DFT results

- Re₂AcNaO₆ in Pmma: r2SCAN ΔEf -2.18 eV/atom
- Ir₅Lu₇Te₈ in Amm2: r2SCAN ΔEf -1.09 eV/atom
- BaTe₃ in P-42₁m: HSEsol ΔEf -1.05 eV/atom
- RbBi2F7 in C2/m: r2SCAN ΔEf -2.68 eV/atom
- Nb₄Cs₃Se₁₂ in Cm: r2SCAN+rVV10 ΔEf -1.01 eV/atom
- ε-Lu₂S₃: HSE06 ΔEf -2.23 eV/atom
- GaCr₃N in P-4m2: r2SCAN ΔEf -0.35 eV/atom
- NiLiCl₃ in R3c: r2SCAN ΔEf -1.42 eV/atom